{"compound": "Ti2MoN3", "space_group": "P-3m1", "method": "r2SCAN", "mass per unit volume [g cm⁻³]": 6.70, "energy relative to competing phases [meV/atom]": 107, "cohesive energy [eV atom⁻¹]": 6.26, "total DOS at the Fermi energy [per eV per atom]": 0.49}
{"compound": "Al2TeSe2", "space_group": "Cc", "method": "r²SCAN+rVV10", "mass per unit volume [g cm⁻³]": 4.19, "energy relative to competing phases [meV/atom]": 46, "cohesive energy [eV atom⁻¹]": 3.89}
{"compound": "CaBeSi2S6", "space_group": "I4/mcm", "method": "r²SCAN+rVV10", "mass per unit volume [g cm⁻³]": 2.35, "energy relative to competing phases [meV/atom]": 25, "cohesive energy [eV atom⁻¹]": 4.60}
{"compound": "MgRe2N4", "space_group": "Cmc2_1", "method": "r2SCAN", "mass per unit volume [g cm⁻³]": 9.72, "energy relative to competing phases [meV/atom]": 33, "cohesive energy [eV atom⁻¹]": 5.65}
{"compound": "Ba2(O2)5", "space_group": "C2/m", "method": "r²SCAN+rVV10", "mass per unit volume [g cm⁻³]": 3.94, "energy relative to competing phases [meV/atom]": 48, "cohesive energy [eV atom⁻¹]": 3.81, "total DOS at the Fermi energy [per eV per atom]": 0.20}
{"compound": "NaCa4SiS4", "space_group": "Pban", "method": "r2SCAN", "mass per unit volume [g cm⁻³]": 2.45, "energy relative to competing phases [meV/atom]": 30, "cohesive energy [eV atom⁻¹]": 4.54}
{"compound": "Zr4Pt13Au3", "space_group": "C2/m", "method": "r2SCAN", "mass per unit volume [g cm⁻³]": 17.63, "energy relative to competing phases [meV/atom]": 34, "cohesive energy [eV atom⁻¹]": 6.19}
{"compound": "K2Zn2O3", "space_group": "P2_1/c", "method": "r2SCAN", "mass per unit volume [g cm⁻³]": 4.12, "energy relative to competing phases [meV/atom]": 1, "cohesive energy [eV atom⁻¹]": 3.43}
{"compound": "K8Na7RuC16", "space_group": "Pm", "method": "r²SCAN0", "mass per unit volume [g cm⁻³]": 2.15, "energy relative to competing phases [meV/atom]": 210}
{"compound": "YZr2N3", "space_group": "P-3m1", "method": "r2SCAN", "mass per unit volume [g cm⁻³]": 6.79, "energy relative to competing phases [meV/atom]": 9, "cohesive energy [eV atom⁻¹]": 6.94, "total DOS at the Fermi energy [per eV per atom]": 0.26}
{"compound": "GdZn3N16H32SeCl7", "space_group": "Pm", "method": "r²SCAN+rVV10", "mass per unit volume [g cm⁻³]": 2.63, "energy relative to competing phases [meV/atom]": 155, "cohesive energy [eV atom⁻¹]": 3.39}
{"compound": "LiZn2InTe4", "space_group": "I-42m", "method": "r²SCAN+rVV10", "mass per unit volume [g cm⁻³]": 5.26, "energy relative to competing phases [meV/atom]": 9, "cohesive energy [eV atom⁻¹]": 2.84}
{"compound": "Bi2CdSe4", "space_group": "Fd-3m", "method": "r²SCAN+rVV10", "mass per unit volume [g cm⁻³]": 6.68, "energy relative to competing phases [meV/atom]": 45, "cohesive energy [eV atom⁻¹]": 2.94}
{"compound": "Y8As9S7", "space_group": "Pm", "method": "r2SCAN", "mass per unit volume [g cm⁻³]": 5.28, "energy relative to competing phases [meV/atom]": 52, "cohesive energy [eV atom⁻¹]": 4.98, "total DOS at the Fermi energy [per eV per atom]": 0.02}
{"compound": "Cs8W3TeO16", "space_group": "Pm", "method": "r2SCAN", "mass per unit volume [g cm⁻³]": 5.02, "energy relative to competing phases [meV/atom]": 0, "cohesive energy [eV atom⁻¹]": 4.92}
{"compound": "GdZr6VO16", "space_group": "P1", "method": "r2SCAN", "mass per unit volume [g cm⁻³]": 5.91, "cohesive energy [eV atom⁻¹]": 7.24}
{"compound": "Ta3Mo18Tc4S47", "space_group": "P3", "method": "r²SCAN+rVV10", "mass per unit volume [g cm⁻³]": 5.35, "energy relative to competing phases [meV/atom]": 46, "cohesive energy [eV atom⁻¹]": 5.18}
{"compound": "CuGa2Al5", "space_group": "Cmcm", "method": "r2SCAN", "mass per unit volume [g cm⁻³]": 4.31, "energy relative to competing phases [meV/atom]": 71, "cohesive energy [eV atom⁻¹]": 3.45, "total DOS at the Fermi energy [per eV per atom]": 0.33}
{"compound": "sodium bismuth sulfide", "space_group": "Fdd2", "method": "r²SCAN+rVV10", "mass per unit volume [g cm⁻³]": 5.24, "energy relative to competing phases [meV/atom]": 18, "cohesive energy [eV atom⁻¹]": 3.33}
{"compound": "LaIr2Ga2", "space_group": "P4/nmm", "method": "r2SCAN", "mass per unit volume [g cm⁻³]": 11.63, "energy relative to competing phases [meV/atom]": -24, "cohesive energy [eV atom⁻¹]": 5.59, "total DOS at the Fermi energy [per eV per atom]": 0.41}
{"compound": "Ir3Pt7Ge2", "space_group": "P3m1", "method": "r²SCAN+rVV10", "mass per unit volume [g cm⁻³]": 19.49, "energy relative to competing phases [meV/atom]": 181, "cohesive energy [eV atom⁻¹]": 6.12, "total DOS at the Fermi energy [per eV per atom]": 0.99}
{"compound": "Y2Hf3N6", "space_group": "C2/m", "method": "r2SCAN", "mass per unit volume [g cm⁻³]": 8.83, "energy relative to competing phases [meV/atom]": 101, "cohesive energy [eV atom⁻¹]": 6.92}
{"compound": "InAs3O9", "space_group": "P-1", "method": "r2SCAN", "mass per unit volume [g cm⁻³]": 3.65, "energy relative to competing phases [meV/atom]": 18, "cohesive energy [eV atom⁻¹]": 4.18}
{"compound": "Na3TmSi2O7", "space_group": "P6_3", "method": "r2SCAN", "mass per unit volume [g cm⁻³]": 3.92, "energy relative to competing phases [meV/atom]": 8}